Simulation summary

wurtzite AlN (space group P63mc), Ge on Al's site next to Sc on Al's site, charge +1, atom: Sc with 4 N at 2.03 to 2.08 Å, part of the defect; HSE06 ΔSCF on r²SCAN geometries (remark: such values missed their lab check, which had only other elements); ΔEB(Sc 2p) relative to Sc_Al (q = 0): 0.59 eV